Computed values

Compound, Symmetry, Case, Method, Remark, Local spin population from Voronoi analysis [electrons]
orthorhombic hafnium oxide, Pca2₁, "W dopant on a Hf site, charge -3, spin 1/2, about C1 symmetry, nucleus: O with 1 W at 2.03 Å and 3 Hf at 2.04 to 2.86 Å, 2.03 Å from the atom with the most spin", r2SCAN on HSE06 geometries, the electron may be partly the host's own, 0.056
diamond cubic silicon, Fd3̄m, "substitutional B adjacent to substitutional Te, charge 0, spin 1/2, about Cs symmetry, nucleus: Si with 3 Si at 2.33 to 2.34 Å and 1 Te at 2.66 Å, with the most spin, mean of 2 alike", DD-PBE0 on HSE06 geometries, the cell is far too small for this state; sensitive to the k-mesh, 0.079
4H-SiC, P63mc, "Ti on Si's site next to interstitial F, 4H polytype, charge 0, spin 1/2, on the quasi-cubic site of Si, about Cs symmetry, nucleus: Si with 4 C at 1.81 to 1.96 Å and 1 Ti at 2.58 Å, 2.58 Å from the atom with the most spin", PBEsol on HSE06 geometries, this charge is never the stable one, 0.048